Simulation summary

With rVV10, we obtain for rhombohedral Lu2ZrN2 (No. 166) a bulk modulus K of 128 GPa.
Calculations on Mg4SSeTe2 (R3m) with MACE-MPA-0 (machine-learned potential) yield a bulk modulus K of 46 GPa.
With HISS, we obtain for orthorhombic ordered Hf0.5Zr0.5Pd (No. 47) a bulk modulus K of 149 GPa.
With MACE-MPA-0 (machine-learned potential), we obtain for CoMgSb (F-43m) a bulk modulus K of 75 GPa.
Calculations on cubic NbV3C4 (No. 221) with GFN1-xTB (tight binding) yield a bulk modulus K of 235 GPa.
With PET-OMAD-S (machine-learned potential), we obtain for tetragonal Mo2TiC3 (No. 139) a bulk modulus K of 295 GPa.
Calculations on trigonal ordered Ga2BiAs0.5Sb0.5 (No. 156) with GGA-PBEsol yield a bulk modulus K of 48 GPa.
With MACE-MPA-0 (machine-learned potential), we obtain for orthorhombic Sr2OsRuFe2Si4 (No. 21) (remark: not the ground state) a bulk modulus K of 75 GPa.
With PET-MAD-S 1.6 (machine-learned potential), we obtain for trigonal Sc2O2Se (No. 164) a bulk modulus K of 132 GPa.
Calculations on orthorhombic LuZnAl (No. 74) with GGA-PBEsol yield a bulk modulus K of 86 GPa.
With HSE06+D3(BJ), we obtain for HfZrTiTe6 (P312) a bulk modulus K of 38 GPa.
With GGA-PBEsol, we obtain for rhombohedral ordered Cd0.25Mg0.75S0.25Te0.75 (No. 160) a bulk modulus K of 42 GPa.
Calculations on monoclinic Li2ZnSc2Se4S (No. 8) with GGA-PBEsol yield a bulk modulus K of 38 GPa.
With GGA-PBEsol, we obtain for CaCo2SiGa (I4mm) a bulk modulus K of 107 GPa.
With GGA-PBEsol, we obtain for monoclinic ordered K3AgI0.5Br1.5 (No. 5) a bulk modulus K of 12 GPa.
Calculations on monoclinic PbGeSi4 (No. 8) with GGA-PBEsol yield a bulk modulus K of 72 GPa.
Calculations on Zr3As4 (I-43d) with PET-OMAD-S (machine-learned potential) yield a bulk modulus K of 122 GPa.
Calculations on orthorhombic SrNi2Si (No. 59) with PET-OMat-S (machine-learned potential) yield a bulk modulus K of 67 GPa.
With GGA-PBEsol, we obtain for tetragonal ScRhPtIn (No. 119) a bulk modulus K of 168 GPa.
Calculations on tetragonal Cd2SePo (No. 122) with PET-MAD-S 1.6 (machine-learned potential) yield a bulk modulus K of 41 GPa.
Calculations on cubic Mg7In (No. 225) with SOGGA yield a bulk modulus K of 40 GPa.
Calculations on Cd2Zn2S3Se (Pmm2) with PET-OMat-S (machine-learned potential) yield a bulk modulus K of 57 GPa.
Calculations on rhombohedral ordered Mg0.25Cd0.25Zn0.5Te (No. 160) with MACE-MPA-0 (machine-learned potential) yield a bulk modulus K of 39 GPa.
Calculations on rhombohedral InSbSe2 (No. 166) with PET-OMat-S (machine-learned potential) yield a bulk modulus K of 44 GPa.